SnGe₄Te₄Se in R3m by perturbation theory (r²SCAN) → AMSET input high-frequency relative permittivity 34.1
CaLaFeMoO₆ in Pc by r²SCAN+U, with HSE06's ε∞ → low-frequency dielectric constant 30.8
LiAgAl₂Se₄ in I4̄ by HSE06 → calculated energy band gap 3.14 eV
CaZnSi in P6₃/mmc by PBEsol → intrinsic resistivity at 300 K 68.0 uOhm cm
Ag₂MgGeTe₄ in I4̄, temperature: 300 by r2SCAN → lattice thermal conductivity κL in the c direction at room temperature from the phonon BTE with the r2SCAN functional 1.08 W/m·K, relative increase in r²SCAN κ_lat at room temperature on removing phonon-isotope scattering 0.6 %
ScMo₂O₆(110) slab in P4₂/mnm by r2SCAN → E_surf 0.94 J m-2
InSe3 in P1 by G₀W₀@r²SCAN (with r²SCAN's spin-orbit coupling added) → calculated lowest direct G₀W₀ quasiparticle gap including SOC 1.68 eV, calculated minimum direct gap minus fundamental gap from G0W0 with spin-orbit coupling 0.08 eV
Sc₄CoTe in Pnma by r²SCAN+rVV10 (remark: the magnetic order is undecided) → maximum atomic magnetic moment μ_max 0.33 μ_B, magnetization 0.00 T, magnitude of the spin polarisation of the Fermi-level density of states 0.00 %, energy change from FM to the most stable non-FM ordering -1 meV per magnetic atom
BiGaSe₃ in P2₁/m by HSE06 → calculated lowest direct bandgap 1.82 eV
M-type lutetium tantalate in C2/c by r2SCAN → κ_lat along the a axis at room temperature from the phonon Boltzmann equation in r2SCAN 6.77 W/m·K, lattice thermal cond. κ_latt ∥ b (T = 300 K, r2SCAN, Boltzmann eq.) 4.25 W/m·K, lattice thermal conductivity κL in the c direction at room temperature from the phonon BTE with the r2SCAN functional 6.58 W/m·K, mean free path above which phonons carry half of the heat at room temperature (Boltzmann transport, r²SCAN) 21.9 nm, average lattice thermal conductivity κL at room temperature without isotope scattering (Boltzmann transport equation, r2SCAN) 5.76 W/m·K, relative weight of four-phonon processes in the scattering of heat-conducting phonons at room temperature (r2SCAN Boltzmann transport) 5.0 %
SnV₃O₉ in P1̄, element: V by PBEsol+U+V (U and V by linear response) → PBEsol+U+V max. site moment 0.69 μ_B
spinel zinc gallate by r2SCAN → crystallographic density Dx 6.18 g/cm^3, decomposition energy (negative if stable) -54 meV per atom, energy of cohesion 4.66 eV per atom; vs measured: density = 6.08 g/cm³ (spinel, X-ray density)
Y₃GaTe₂ in C2/m, temperature: 300, grain: 20, mass of: Y, mass: 18.0 by Boltzmann equation in r²SCAN, with Y's mass set to 18 (remark: without scattering by electrons; metallic, and in good metals electrons carry most of the heat; the lattice part leaves out scattering by electrons, so may be too high) → r2SCAN Boltzmann-transport lattice thermal conductivity κ_lat at room temperature, averaged over x, y and z, with the mass of one element artificially changed 10.93 W/m·K, r2SCAN Boltzmann-transport lattice thermal conductivity κl along the best-conducting direction at room temperature after mass substitution on one element 12.13 W/m·K, minimum over directions of the lattice thermal conductivity κl at room temperature from r2SCAN Boltzmann transport with mass substitution on one element 10.17 W/m·K, ratio of maximum to minimum directional lattice thermal conductivity at room temperature from the Boltzmann transport equation with r2SCAN and an altered atomic mass for one element 1.19, mean phonon thermal conductivity of the isotopically pure crystal at room temperature from the Boltzmann transport equation in r2SCAN, with the mass of one element altered 12.72 W/m·K, a-axis lattice thermal conductivity κ_lat at room temperature with mass substitution on one element (r2SCAN, phonon BTE) 11.72 W/m·K
CsAlS₂ in C2/c by r²SCAN+rVV10 with independent particles and HSE06's gap, where absorption reaches 1 per μm (remark: 0.42 eV above the gap) → E(α = 1 μm⁻¹) 4.67 eV
GaSiO₃ in P3̄1m by HSE06 → calculated energy band gap 5.52 eV
Ta3In in Pm-3n by r2SCAN → width of the energy window where the principal components of Re ε differ in sign 0.00 eV, chroma C* 6, perceptual lightness L* 81, CIELAB a* -3, CIELAB b* 5, minimum plasma energy over polarizations 4.52 eV
Ta₆W₅Ir in C2/m by r2SCAN → minimum over directions of the r2SCAN phonon-limited resistivity ρ at room temperature 7.81 uOhm cm, r2SCAN electrical resistivity anisotropy ratio (max/min) 1.25, ρph(77 K) from Ziman's formula with r2SCAN 1.25 uOhm cm, r2SCAN relative temperature coefficient of the electron-phonon resistivity, d(ln ρ)/dT, at room temperature 0.363 % per K, electron transport lifetime τtr at room temperature (Drude model, r2SCAN) 23.6 fs, plasma energy ħω_p (r2SCAN) 4.93 eV
BaSr2O in Fd-3m by r2SCAN → average volume per atom 43.4 A^3/atom
Cu₃AlS₄ in I4̄2m by r2SCAN → G 24 GPa, modulus of elasticity in tension 66 GPa
La₆ZnSi₂(110) slab in Immm by r2SCAN → work function 2.88 eV
SrY₈Co₄ in I4/m by r2SCAN → crystallographic density Dx 4.65 g/cm^3, decomposition energy (negative if stable) 155 meV per atom, energy of cohesion 4.04 eV per atom, DOS at the Fermi level 0.81 per eV per atom
Cu₂BeGeTe₄ in I4̄ by HSE06+D3 → formation energy per atom -0.21 eV per atom
Au4In3Pb3 in P3m1, (0001) surface by r2SCAN → E_surf 0.53 J m-2
HfTiN2 in R-3m by the Boltzmann equation for a metal (on r²SCAN's electron-phonon coupling, with PBEsol's spin-orbit correction) → electron MFP at room temperature (r²SCAN, incl. SOC correction if any) 3.5 nm, phonon contribution to the electrical resistivity at room temperature 21.73 uOhm cm, r2SCAN resistivity of a square wire of width 8 nm at room temperature, including any spin-orbit correction 28.9 uOhm cm, Drude momentum relaxation time of electrons at room temperature in r2SCAN, with any spin-orbit coupling correction included 4.5 fs, ratio of worst-direction to best-direction resistivity in r2SCAN, after any SOC correction 1.20, phonon-limited resistivity at room temperature along the most conductive direction (r2SCAN, with any spin-orbit correction) 20.52 uOhm cm